First-principles data

crystal & symmetry & case & method & G0W0 ionization potential of the most stable surface [eV] & G0W0 electron affinity [eV] \\
\hline
NaAs$_{4}$O$_{6}$I & P6/mmm & (0001) slab & band alignment in G0W0 (on r²SCAN's bands) & 7.23 & 2.72 \\
r-BS & - & (0001) slab & band alignment in G0W0 (on r²SCAN's bands) & 6.26 & 2.80 \\
Tl$_{2}$O & R$\bar{3}$m & (0001) slab & band alignment in G0W0 (on r²SCAN's bands) & 5.19 & 4.22 \\
CdSb$_{2}$O$_{4}$ & P2$_{1}$/m & (100) slab & band alignment in G0W0 (on r²SCAN's bands) & 6.05 & 2.25 \\
GaInZnS$_{4}$ & I$\bar{4}$ & (100) slab & band alignment in G0W0 (on r²SCAN's bands) & 8.35 & 4.85 \\
Bi2ZnTiO6 & I4mm & (110) surface & band alignment in G0W0 (on r²SCAN's bands) & 6.23 & 3.48 \\
ZrNCl & R$\bar{3}$m & (0001) slab & band alignment in G0W0 (on r²SCAN's bands) & 7.55 & 4.59 \\
KAs$_{4}$O$_{6}$Cl & P6/mmm & (0001) slab & band alignment in G0W0 (on r²SCAN's bands) & 7.87 & 2.11 \\
ZnLiSbS$_{4}$ & I$\bar{4}$ & (100) slab & band alignment in G0W0 (on r²SCAN's bands) & 7.95 & 4.51 \\
AlTlI$_{4}$ & P2$_{1}$/m & (10$\bar{1}$) slab & band alignment in G0W0 (on r²SCAN's bands) & 7.70 & 2.98 \\
AlZn$_{2}$AgSe$_{4}$ & I$\bar{4}$2m & (110) slab & band alignment in G0W0 (on r²SCAN's bands) & 6.87 & 4.32 \\
12R-PbI2 & R-3m & (0001) surface & band alignment in G0W0 (on r²SCAN's bands) & 7.34 & 3.81 \\
SiNI & Pca2$_{1}$ & (010) slab & band alignment in G0W0 (on r²SCAN's bands) & 6.66 & 1.97 \\
SrMgOsO6 & P-31c & (0001) surface & band alignment in G0W0 (on r²SCAN's bands) & 5.95 & 3.24 \\
Nb2O4BrCl & Pmn21 & (010) surface & band alignment in G0W0 (on r²SCAN's bands) & 9.03 & 5.53 \\
OsSrO$_{5}$ & P2$_{1}$/c & (11$\bar{1}$) slab & band alignment in G0W0 (on r²SCAN's bands) & 8.00 & 4.72 \\